TlAgSe2(11-20) surface [R3m], 6.5 Å film | GGA-PBEsol | ionization potential (IP) 5.3 eV
ordered CdS0.75Te0.25 [P3m1], Cl_S defect (site 2 of 3), 1 in 12 | PET-OMat-S (machine-learned potential) | substitution energy -0.1 eV
MoHfSi(010) surface [Pnma], 5.2 Å film | GGA-PBEsol | mean nearest-neighbour (NN) spacing 2.569 Å | height difference between the highest and lowest nuclei in the film 3.776 Å | minimum distance between any two atoms 2.481 Å
η2-AlCu [C2/m], neutral Cu vacancy (site 2 of 3), 30-atom cell | GGA-PBEsol (remark: doubtful) | density of states within about 0.4 eV of the Fermi energy 0.210 states/eV per atom
AuNiMn2 [P4/mmm] | GGA-PBE | computed VBM–CBM gap 0.0 eV
Pd2ThH2(11-20) surface [P6/mmm], 6.9 Å film | MACE-MPA-0 (machine-learned potential) | E_surf 1.0 J m⁻²
Nb3TiC2N2(11-20) surface [P-6m2], 7.6 Å film | GGA-PBE | density of states within about 0.2 eV of the Fermi energy 0.706 states/eV per atom
Cd2SiGeAs4 [I-4] | GGA-PBE | compression modulus 55 GPa
CdPbTe2 [R3m], ultrathin sheet, 3 layers | PBE+D3(BJ) (remark: doubtful) | ionization potential (IP) 4.8 eV
HfSi [P63/mmc] | MS2 | computed VBM–CBM gap 0.0 eV
WSSe [Cm], ultrathin sheet, 1 layer | LDA (remark: doubtful) | electron affinity (EA) 4.0 eV
ZrPtSe2Te2, Bi substituting for Te (next to 2 Pt and 1 Zr) in a sheet, 25% Bi | revPBE (remark: doubtful) | workfunction 4.8 eV